DFT results

| crystal | space group | method | second-order elastic constant C44 [GPa] | VRH Poisson's ratio | polycrystalline longitudinal elastic wave velocity v_l [km s⁻¹] | polycrystalline transverse sound velocity [km s⁻¹] | Debye characteristic temperature from elastic data [K] |
|---|---|---|---|---|---|---|---|
| Co3NiPt3 | R3m, #160 | MACE-MPA-0 (machine-learned potential) | 69.27 | 0.328 | 4.867 | 2.463 | 346.1 |